Within LAK on r2SCAN+rVV10 geometries, substitutionally doped 2H-MoSe2 (P63/mmc, Re on Mo, site fraction 12.5%, N_Re = 2.0×10²¹ cm⁻³) (bulk layered crystal, periodic array of neutral dopants, at the undoped r2SCAN+rVV10 lattice, no spin-orbit coupling) (remark: not checked against measurements) is found to have a projection of the CBM state onto Re of 16 % and an exchange splitting of the conduction band minimum (minority minus majority spin) of 0.101 eV.